DFT (r2SCAN) run on TiP₂ (titanium diphosphide) in C2/m, No. 12 finished: energy of formation = -0.70 eV/atom
hybrid DFT (HSE06) run on Hg₂Ta₂O₇ (mercury tantalum oxide) in C2/c, No. 15 finished: theoretical band gap = 2.74 eV; vs observed: Hg2Ta2O7 (Fd-3m): band gap = 1.8 eV
DFT (r2SCAN) run on Li-Mg-Ni compound LiMg₆Ni in I4/mmm, No. 139 finished: energy of formation = -0.04 eV/atom
HSE06+D3 run on Zn9O8(OH)F in Cm finished: volume = 11.5 Å³/atom
DFT (r2SCAN) run on Ge3SiO in P3 finished: bulk modulus = 66 GPa
DFT (r2SCAN) run on Ir₉Si₅ (iridium silicide) in P3̄m1, No. 164 finished: energy of formation = -0.59 eV/atom
DFT (r2SCAN) run on Ag7AuSi2O8 in P1 finished: volume = 14.6 Å³/atom
DFT (r2SCAN) run on NaTaW₃S₈ (sodium tantalum tungsten sulfide) in P6₃/mmc, No. 194 finished: density = 6.26 g/cm³, energy above competing phases = 2 meV/atom, cohesive energy = 5.43 eV/atom